First-principles data

formula	symmetry	theory	result
Sn₂Ti₄C	I4/mmm	r2SCAN meta-GGA	mean interband ε″ (800–2500 nm) 31
Au₂CuLa₄Sb₈	I-42m	r²SCAN+rVV10	DOS at E_F 0.39 per eV per atom
CaBi3S6	P21/m	HSE06 hybrid DFT	theoretical SOC-corrected band gap 0.00 eV
La3Pd2Cu4	C2/m	r2SCAN meta-GGA	V_zz(Pd) 8.74 ×10²¹ V/m²; η_Q(Pd) 0.52; Pd NQCC (absolute value) 139 MHz; highest nuclear quadrupole resonance frequency of palladium 39.9 MHz